When a substitutional Mg dopant (MgC) in cubic diamond (carbon) (charge state 0, S = 1, approximately C_3v symmetry) is calculated with DD-PBE0 on HSE06 geometries (remark: such values missed their lab check; not corrected for spin contamination), the zero-field splitting D (spin-spin part only) is 2181 MHz and the size of the zero-field splitting E (spin-spin part only) is 0.00 MHz.
We ran r2SCAN on HSE06 geometries on the F interstitial adjacent to a missing Si atom (F_i–V_Si) in 4H-silicon carbide (space group P63mc) (4H polytype, charge state -1, S = 1, hexagonal Si site, approximately Cs symmetry) (remark: such values missed their lab check; not corrected for spin contamination; values under 150 MHz may be the supercell's) and found that its zero-field splitting D (spin-spin part only) is 2002 MHz and its size of the zero-field splitting E (spin-spin part only) is 136 MHz.
We ran PBEsol on HSE06 geometries on a N-on-O substitution adjacent to a Mg-on-Si substitution (NO–MgSi) in α-quartz silica (charge state -1, total spin 1, approximate point group C1) (remark: such values missed their lab check; not corrected for spin contamination; values under 150 MHz may be the supercell's) and found that its zero-field splitting D (spin-spin part only) is 41822 MHz and its size of the zero-field splitting E (spin-spin part only) is 48 MHz.
We ran HSE06 on a vacancy of Si next to interstitial Li in diamond cubic Si (space group Fd-3m) (charge +1, spin 1, about Cs symmetry) (remark: such values missed their lab check; not corrected for spin contamination; values under 150 MHz may be the supercell's) and found that its zero-field splitting D (spin-spin part only) is 1670 MHz and its size of the zero-field splitting E (spin-spin part only) is 34 MHz.
When a Si-on-N substitution (SiN) in aluminum nitride (S = 3/2 center, net charge +2, symmetry ~C3v) is calculated with PBEsol on HSE06 geometries (remark: such values missed their lab check; not corrected for spin contamination; values under 150 MHz may be the supercell's), the zero-field splitting D (spin-spin part only) is -51 MHz and the size of the zero-field splitting E (spin-spin part only) is 0.00 MHz.
We ran r2SCAN on HSE06 geometries on C on O's site in α-Al2O3 (space group R-3c) (charge 0, spin 1, about C2 symmetry) (remark: such values missed their lab check; not corrected for spin contamination; values under 150 MHz may be the supercell's) and found that its zero-field splitting D (spin-spin part only) is 21836 MHz and its size of the zero-field splitting E (spin-spin part only) is 148 MHz.